{"formula": "4H-SiC", "sg": "P63mc", "case": "interstitial N next to interstitial O, 4H polytype, charge 0, spin 1/2, about Cs symmetry, nucleus: Si with 4 C at 1.84 to 1.89 Å, 2.67 Å from the atom with the most spin, mean of 2 alike", "xc": "HSE", "remark": "this charge is never the stable one; the isotropic part lacks core polarization", "isotropic hyperfine constant a(²⁹Si) [MHz]": -88.3, "anisotropic part b of the silicon-29 hyperfine interaction (where A∥ = a + 2b) [MHz]": -15.9}
{"formula": "zinc-blende Si0.5Ge0.5", "sg": "F-43m", "case": "complex formed by a Si vacancy and interstitial H (V(Si)–H(i)), an ordered alloy, charge -1, spin 1, about C3v symmetry, nucleus: Si with 4 Ge at 2.40 Å, 6.14 Å from the atom with the most spin, mean of 3 alike", "xc": "HSE", "remark": "the isotropic part lacks core polarization", "isotropic hyperfine constant a(²⁹Si) [MHz]": -4.07, "anisotropic part b of the silicon-29 hyperfine interaction (where A∥ = a + 2b) [MHz]": -0.67}
{"formula": "diamond cubic Si", "sg": "Fd-3m", "case": "interstitial Rh, charge 0, spin 1/2, about C2v symmetry, nucleus: Si with 4 Si at 2.35 to 2.36 Å, 4.44 Å from the atom with the most spin, mean of 4 alike", "xc": "DD-PBE0 on HSE06 geometries", "remark": "sensitive to the k-mesh; the isotropic part lacks core polarization", "isotropic hyperfine constant a(²⁹Si) [MHz]": -11.4, "anisotropic part b of the silicon-29 hyperfine interaction (where A∥ = a + 2b) [MHz]": -1.94}
{"formula": "sinoite (Si2N2O)", "case": "complex formed by a N antisite on the O site and interstitial H (N(O)–H(i)), charge +1, spin 1/2, about Cs symmetry, nucleus: Si with 1 O at 1.62 Å and 3 N at 1.71 to 1.74 Å, 3.64 Å from the atom with the most spin, mean of 2 alike", "xc": "PBEsol on HSE06 geometries", "remark": "the isotropic part lacks core polarization", "isotropic hyperfine constant a(²⁹Si) [MHz]": 5.11, "anisotropic part b of the silicon-29 hyperfine interaction (where A∥ = a + 2b) [MHz]": -0.10}
{"formula": "α-quartz SiO2", "sg": "P3221", "case": "oxygen divacancy (VO–VO), charge -1, spin 1/2, about C2 symmetry, nucleus: Si with 2 O at 1.68 Å and 2 Si at 2.53 Å, with the most spin", "xc": "HSE", "remark": "the isotropic part lacks core polarization", "isotropic hyperfine constant a(²⁹Si) [MHz]": -621, "anisotropic part b of the silicon-29 hyperfine interaction (where A∥ = a + 2b) [MHz]": -31.7}
{"formula": "beta-Si3N4", "case": "interstitial C (C(i)), charge 0, spin 1, about Cs symmetry, nucleus: Si with 3 N at 1.71 to 1.74 Å and 1 C at 1.86 Å, 2.35 Å from the atom with the most spin", "xc": "DD-PBE0 on HSE06 geometries", "remark": "the isotropic part lacks core polarization", "isotropic hyperfine constant a(²⁹Si) [MHz]": -41.9, "anisotropic part b of the silicon-29 hyperfine interaction (where A∥ = a + 2b) [MHz]": -3.69}